Computed values

Calculations on As1 Cu3 Te4 (#31) (under biaxial strain of +1.5% in the (001) plane, other dimensions fixed) with HSE06 yield a density of states within about 0.4 eV of the Fermi energy of 0.233 states/eV per atom.
Calculations on Mo2 Se8 Ta1 W1 (#187) ((0001) biaxial strain, ε = +1.5%) with GFN1-xTB (tight binding) (remark: doubtful: it relaxed to a cell whose proportions differ from the given one's by over 8%) yield a density of states within about 0.4 eV of the Fermi energy of 0.354 states/eV per atom, a total energy per atom referenced to zero strain of 4.542 meV/atom and a mean in-plane stress (negative in compression) of 2.421 GPa.